crystal, theory, remark, log₁₀ of the upper limit on doping in cm⁻³
"annealed Ga-doped Si (Ga content 10^20.3 cm⁻³, growth temperature 900 °C, hydrogen pressure during growth 10^−2 bar, annealing temperature 675 °C)", "HSE (25% exact exchange in Si, 33% in Ge) defect energies in mass action", "in holes, at the solubility limit", 19.50
"WS2:Nb ([Nb] = 10^19.2 cm⁻³, growth temperature 700 °C, anion share 0.6)", VASP (PBEsol with hybrid band edges), "in holes, at the solubility limit", 19.36
"GaAs:Zn ([Zn] = 10^20.45 cm⁻³, growth temperature 900 °C, anion share 0.65)", our DFT code (r2SCAN), "in holes, at the solubility limit", 20.73
"GaAs:Be ([Be] = 10^19.85 cm⁻³, growth temperature 850 °C, anion share 0.5)", HSE (33% exact exchange) defect energies in mass action, "in holes, at the solubility limit", 20.03
"ZnTe:As ([As] = 10^17.5 cm⁻³, growth temperature 320 °C, anion share 0)", VASP (PBEsol with hybrid band edges), "in holes, at the solubility limit", 17.12
"SnS:Na ([Na] = 10^19.85 cm⁻³, growth temperature 450 °C, anion share 1)", our DFT code (r2SCAN), "in holes, at the solubility limit", 20.40
30%-Al AlGaN with Si doping of 10^19.45/cm³ at a growth temperature of 1150 °C and a relative chemical potential Δμ(N) of −1 eV, "Our DFT code (r2SCAN, Freysoldt)", the most electrons that any dose of the donor gives, 20.04
"SnSe, doped with 10^19.3 cm⁻³ Na, grown at 490 °C with anion share 1", VASP (PBEsol), "in holes, at the solubility limit", 20.63
4H-SiC grown at T = 2200 °C with anion share 0.9 and doped with Al to 10^20.7 cm^-3, VASP (PBEsol), "in holes, at the solubility limit", 20.69
"beryllium-doped BAs with a dopant concentration of 10^19.6 cm⁻³, grown at 900 °C with anion share 0.35 and a hydrogen partial pressure of 10^0 bar", VASP (PBEsol with hybrid band edges), "in holes, at the solubility limit", 19.22
diamond (C) synthesized at 1100 °C with boron doping at a level of 10^17.4 cm⁻³, VASP (PBEsol), "in holes, at the solubility limit", 18.28
"annealed Ga-doped Ge (Ga content 10^19.9 cm⁻³, growth temperature 900 °C, hydrogen pressure during growth 10^−4 bar, annealing temperature 600 °C)", VASP (PBEsol with hybrid band edges), "in holes, at the solubility limit", 20.67
"GaSb doped to 10^19.9 cm⁻³ with zinc, grown at 700 °C in 10^−1 bar of hydrogen with the anion chemical potential a fraction 0.65 of the way from the anion-poor to the anion-rich limit, and subsequently annealed at 400 °C", VASP (PBEsol with hybrid band edges), "in holes, at the solubility limit", 20.38
"GaSe:Zn ([Zn] = 10^17.5 cm⁻³, growth temperature 900 °C, anion share 1)", HSE06 defect energies in mass action, "in holes, at the solubility limit", 16.14
"GaAs, doped with 10^19.3 cm⁻³ Zn, grown at 900 °C with anion share 0.8", VASP (PBEsol with hybrid band edges), "in holes, at the solubility limit", 20.21